Calculated properties

freestanding (110)-oriented Hf$_{0.5}$Zr$_{0.5}$O$_2$ thin film 8 cation layers thick, cut from the ferroelectric orthorhombic Pca2_1 phase, polar along c, Hf and Zr ordered in alternate layers, after adsorption of 1 HCl on each face of the 37 Å² cell | r2SCAN+rVV10 (remark: not checked against measurements) | mean bond length in cation layer 1 (counted from the surface, mean of both faces): 2.134 Å | mean bond length in cation layer 2 (counted from the surface, mean of both faces): 2.133 Å | mean bond length in cation layer 3 (counted from the surface, mean of both faces): 2.135 Å | mean bond length in cation layer 4 (counted from the surface, mean of both faces): 2.138 Å
substrate-free HfO$_2$ film 6 cation layers thick, cut parallel to the (010) plane of the antipolar Pbca crystal, indexing cell 10.0 Å × 5.2 Å × 5.0 Å, H$_2$O uptake of 2 per 50 Å² per side | r2SCAN+rVV10 (remark: not checked against measurements) | mean bond length in cation layer 1 (counted from the surface, mean of both faces): 2.105 Å | mean bond length in cation layer 2 (counted from the surface, mean of both faces): 2.129 Å | mean bond length in cation layer 3 (counted from the surface, mean of both faces): 2.132 Å
freestanding (001)-oriented ZrO$_2$ thin film 3 cation layers thick, cut from the ferroelectric orthorhombic Pca2_1 phase, P along c, 1 F⁻ adsorbed on the P+ surface and 1 F substituting for O on the P− surface per 27 Å² | r2SCAN+rVV10 (remark: not checked against measurements) | mean bond length in cation layer 1 (counted from the polarization's positive face): 2.078 Å | mean bond length in cation layer 2 (counted from the polarization's positive face): 2.158 Å | mean bond length in cation layer 3 (counted from the polarization's positive face): 2.103 Å